LiHg₂BSe₄ [I-4, No. 82], (001)-plane biaxial strain: +3%
functional: r2SCAN
a-axis length: 5.902 angstrom
unit-cell parameter c: 10.82 angstrom
crystallographic density Dx: 6.475 g/cc
mean distance to the closest neighbouring atom: 2.297 angstrom
shortest Li–neighbor distance in the first coordination shell: 2.510 angstrom
longest Li–X distance (X = first-shell neighbor): 2.510 angstrom

lithium iodide [P-3m1, No. 164], +0.5% axial strain in the [1-100] direction
functional: HSE06+D3
a-axis length: 4.623 angstrom
unit-cell parameter c: 7.061 angstrom
crystallographic density Dx: 3.416 g/cc
mean distance to the closest neighbouring atom: 2.736 angstrom
shortest I–neighbor distance in the first coordination shell: 2.736 angstrom
longest I–X distance (X = first-shell neighbor): 2.816 angstrom
measured: unstrained LiI (Fm-3m): density 4.08 g/cm³ (298 K, Eu-activated)